DFT results

Compound	Symmetry	Case	Theory	Remark	Result
K2Ag2GeS4	#70	(001) surface, 10.4 Å slab	DFT (PBEsol)	-	calculated band gap 2.02 eV
Mg2AuSn	P4/mmm	(110) surface, 13.8 Å film	PET-OMat-S (machine-learned potential)	-	surface energy 0.59 J/m²
BeTlSbCl6	#143	2D form, 2-layer	rev-vdW-DF2	-	mean electron effective mass 2.53 electron masses
KIrS2	#164	-	DFT (PBEsol)	-	lowest optical phonon at the zone centre (negative if imaginary) 98.27 cm⁻¹
W3MoS7Te	P3m1	-	GFN1-xTB (tight binding)	-	calculated widest gap near the Fermi level 0.894 eV; calculated gap between filled and empty levels 0.894 eV
indium vanadate-V	-	point defect Ge_In, 1 out of 4	r2SCAN meta-GGA	doubtful	calculated widest gap near the Fermi level 1.423 eV
Hf5Te4	#87	point defect Sn_Hf (13-fold site), 1 out of 15	optB88-vdW	doubtful: it includes the strain energy of another functional's geometry	substitution energy 1.69 eV
Ta2VC2	-	(11-20)-oriented slab, around 9 Å in thickness, indices relative to the ordered structure's axes	SCAN+rVV10	-	calculated band gap 0.00 eV
Fe2PtPdSi2	#99	point defect Zn_Fe, 1 out of 8	rMS-RPBEl	-	density of states within about 0.4 eV of the Fermi level 0.485 states/eV per atom; spin polarisation near the Fermi level -52.31 %; net spin moment of the cell 11.86 μB; largest spin moment on one atom 2.419 μB
YPd2Si	#194	(10-10) surface, 14.7 Å slab	HSE06 hybrid DFT	doubtful: it includes the strain energy of another functional's geometry	surface energy 1.65 J/m²
Ag2GeS2Se	#36	(110) surface, 12.0 Å slab	DFT (PBEsol)	-	surface energy 0.29 J/m²
SrPd4Bi2	-	(001) film, about 11 Å thick (on the ordered crystal's own axes), with Sb for the outermost Bi	N12	-	density of states within about 0.2 eV of the Fermi level 0.620 states/eV per atom